First-principles data

compound, method, remark, result
Al0.6875Ga0.3125As0.5P0.5/AlAs0.5P0.5 on AlAs0.8125P0.1875(001), HSE06 + SOC, -, CBO (second layer − the first layer) -0.158 eV; VBO (first layer − the second layer) 0.192 eV; theoretical band gap of the first layer 1.928 eV; theoretical band gap of the second layer 1.962 eV
AlxGa1−xN (x = 0.3125)/AlxGa1−xN (x = 0.9375) on a (0001) GaN substrate, HSE06 + SOC, -, CBO (second layer − the first layer) 0.887 eV; theoretical band gap of the first layer 3.795 eV; theoretical band gap of the second layer 4.930 eV
β-AlxIn1−xGaO3 (x = 0.75)/β-(AlxGa1−x)2O3 (x = 0.625) on a (010) β-Al1.25Ga0.75O3 substrate, a dielectric-dependent hybrid + SOC, -, CBO (second layer − the first layer) 0.893 eV; theoretical band gap of the first layer 5.682 eV; theoretical band gap of the second layer 6.737 eV
KTaO3/Ca0.5Pb0.5SnO3 on SrTiO3(001), a dielectric-dependent hybrid + SOC, this method failed a lab check: barrier for electrons, CBO (second layer − the first layer) 0.725 eV
CdxMg1−xS (x = 0.75)/HgxZn1−xS (x = 0.25) on a (001) GaAs substrate, HSE06 + SOC, -, CBO (second layer − the first layer) 0.020 eV; VBO (first layer − the second layer) -0.438 eV; theoretical band gap of the first layer 2.565 eV; theoretical band gap of the second layer 2.147 eV
In0.125Ga0.875As0.25P0.75/AlxGa1−xAs (x = 0.6875) on a (001) GaAs substrate, HSE06 + SOC, -, CBO (second layer − the first layer) 0.021 eV; VBO (first layer − the second layer) 0.134 eV; theoretical band gap of the first layer 1.799 eV; theoretical band gap of the second layer 1.954 eV
AlxGa1−xN (x = 0.4375)/InxAl1−xN (x = 0.125) on a (0001) GaN substrate, HSE06 + SOC, -, CBO (second layer − the first layer) 0.136 eV; theoretical band gap of the first layer 4.003 eV; theoretical band gap of the second layer 4.338 eV
BaZrxSn1−xO3 (x = 0.5)/BiYO3 on a (001) BaZr0.75Hf0.25O3 substrate, a dielectric-dependent hybrid + SOC, this method failed a lab check: barrier for electrons, CBO (second layer − the first layer) -1.380 eV
InxAl1−xP (x = 0.3125)/AlxGa1−xAs (x = 0.625) on a (001) GaAs substrate, HSE06 + SOC, -, CBO (second layer − the first layer) 0.334 eV; VBO (first layer − the second layer) -0.465 eV; theoretical band gap of the first layer 2.087 eV; theoretical band gap of the second layer 1.955 eV
GaSb/In0.5625Al0.4375As0.6875Sb0.3125 on a (001) GaSb substrate, HSE06 + SOC, -, CBO (second layer − the first layer) -0.250 eV; VBO (first layer − the second layer) 0.507 eV; theoretical band gap of the first layer 0.589 eV; theoretical band gap of the second layer 0.846 eV
InP/In0.375Al0.125Ga0.5As on a (001) InP substrate, HSE06 + SOC, -, CBO (second layer − the first layer) -0.112 eV; VBO (first layer − the second layer) -0.429 eV; theoretical band gap of the first layer 1.384 eV; theoretical band gap of the second layer 0.843 eV
SrZrO3/PbHfO3 on SrSnO3(001), a dielectric-dependent hybrid + SOC, this method failed a lab check: barrier for electrons, CBO (second layer − the first layer) -1.128 eV
InxGa1−xN (x = 0.0625)/AlxGa1−xN (x = 0.5) on a (0001) In0.125Al0.875N substrate, HSE06 + SOC, -, CBO (second layer − the first layer) 0.764 eV; theoretical band gap of the first layer 2.986 eV; theoretical band gap of the second layer 4.255 eV
Si0.375Ge0.625/Si0.65625Ge0.3125Sn0.03125 on Si(001), HSE06 + SOC, -, CBO (second layer − the first layer) -0.139 eV; VBO (first layer − the second layer) 0.210 eV; theoretical band gap of the first layer 0.693 eV; theoretical band gap of the second layer 0.764 eV
AlAs0.625Sb0.375/In0.875Al0.125As on InP(001), HSE06 + SOC, -, CBO (second layer − the first layer) -0.817 eV; VBO (first layer − the second layer) -0.106 eV; theoretical band gap of the first layer 1.523 eV; theoretical band gap of the second layer 0.600 eV
InxAl1−xP (x = 0.125)/InxAl1−xP (x = 0.75) on a (001) GaAs substrate, HSE06 + SOC, -, CBO (second layer − the first layer) 0.353 eV; VBO (first layer − the second layer) -0.300 eV; theoretical band gap of the first layer 1.949 eV; theoretical band gap of the second layer 2.002 eV